Calculated properties

Crystal  Symmetry  Case  Method  Calculated band gap [eV]
C$_{10}$H$_8$Cl$_2$CuI$_2$N$_2$  P$\bar{1}$, no. 2  ε_[100] = +0.5%, uniaxial  r2SCAN  1.22